Computed values

compound; space group; case; theory; electronic density of states near the Fermi level (within about 0.2 eV) [states/eV per atom]; mean Fermi speed [10⁵ m/s]; polarization-averaged intraband plasma energy [eV]; directionally averaged resistivity–mean free path product [10⁻¹⁶ Ω m²]; E(ε) − E(0) [meV atom⁻¹]; shear component of the stress tensor [GPa]
hcp hafnium; P63/mmc, no. 194; [0001]–[11-20] shear strain: +4.5%; DFT (PBEsol); 0.823; 3.732; 4.197; 13.39; 7.903; 2.409